{"formula": "ordered Ba0.5Sr0.5TiO3", "sg": "P4mm", "case": "-0.8% biaxial strain in the (001) plane", "xc": "PET-MAD-S 1.6+D3(BJ) (machine-learned potential)", "V/N [Å^3/atom]": 12}